With r2SCAN, we obtain for cleavage through a sheet of Ca on Al sites in the (111) plane of aluminium (space group Fm-3m, No. 225) (Ca areal density 3.63 nm⁻², i.e. 1 per 4 in-plane primitive cells, uncharged cell, interlayer spacing 2.30 Å at the cut) a tensile stress across the cleavage plane when rigidly opened by 0.25 Å of 9.30 GPa, a tensile stress across the cleavage plane when rigidly opened by 0.45 Å of 11.5 GPa, a tensile stress across the cleavage plane when rigidly opened by 0.49 Å of 11.6 GPa, a tensile stress across the cleavage plane when rigidly opened by 0.65 Å of 11.0 GPa, a tensile stress across the cleavage plane when rigidly opened by 0.9 Å of 9.25 GPa and a tensile stress across the cleavage plane when rigidly opened by 1.4 Å of 5.53 GPa.